SnGa3La4 (space group Pmm2), Zn_Ga (site 1 of 3), 1/12 substitution / r2SCAN / substitutional energy 0.9 eV